Simulation summary

According to rVV10, CuH4CoO4 in P-1, triclinic (remark: without LO-TO splitting) has a top optical phonon of 3558 cm⁻¹.
At the MACE-MPA-0 (machine-learned potential) level, Ga2AlPAs2 in P3m1, trigonal ((0001) plane strained biaxially by +1%) shows a volume of 22.9 Å³ per atom.
At the PBE+D3(BJ) level, VZr2S2Se4 in C2/m, monoclinic shows a mean distance from the Zr site to its 6 nearest neighbours of 2.643 Å.
According to GFN1-xTB (tight binding), Pb3CdTe4 in P4/mmm, tetragonal has a volume of 29.9 Å³ per atom.
According to LDA+U, Mg2CrMoO8 in Amm2 (-2.25% uniaxial strain along [100]) has a computed smallest direct gap of 2.788 eV.
According to PBE+U, H2InFeO4 in Pm, monoclinic (remark: doubtful) has a hole mass (harmonic mean over directions) of 1.813 m_e.
At the LDA (VWN) level, cubic perovskite YAlO3 in Pm-3m, cubic (pressurized to 2.5 GPa) shows a hole mass (harmonic mean over directions) of 0.731 m_e.
At the DFT (r2SCAN) level, RhCu5Al6 in Pmmm, orthorhombic (remark: doubtful) shows a density of states within about 0.4 eV of the Fermi level of 0.213 states/eV per atom.
According to SevenNet-0 (machine-learned potential), Al6P4AsSb in Cm, monoclinic has a shear modulus (Hill average) of 33.48 GPa, a Young's modulus (Hill average) of 88.09 GPa, a Poisson's ratio (Hill average) of 0.316, a Vickers hardness (empirical estimate) of 5.055 GPa, a longitudinal speed of sound in a polycrystal of 6.456 km/s and a transverse speed of sound in a polycrystal of 3.351 km/s.
According to DFT (r2SCAN), KPbAs in P4_2/mmc, tetragonal has a density of states within about 0.2 eV of the Fermi level of 0.527 states/eV per atom.
According to mBJ, HfSnGeSiO8 in Pmmm, orthorhombic has a computed band gap of 3.19 eV.
According to PET-MAD-S 1.6 (machine-learned potential), wurtzite GaP has an energy of formation of -0.51 eV per atom. When GaP (cubic, F-43m) is measured, the formation enthalpy is -102.5 kJ/mol (298 K).
At the DFT (PBEsol) level, cubic PbTiO3 shows a computed band gap of 1.60 eV.
At the PET-OMAD-S+D3(BJ) (machine-learned potential) level, ordered InP0.5As0.5 in P3m1, trigonal shows a bulk modulus of 64 GPa.
At the DFT (PBE) level, AgCu5I6 in Pm (+1.5% uniaxial strain along [010], other dimensions held) shows a mean distance to the nearest neighbour of 2.661 Å, a shortest distance from I to its first shell of neighbours of 2.630 Å and a longest distance from I to its first shell of neighbours of 2.834 Å.
At the DFT-LDA level, HfWO5 in I4mm, tetragonal (remark: doubtful) shows a mean electron mass of 0.41 electron masses.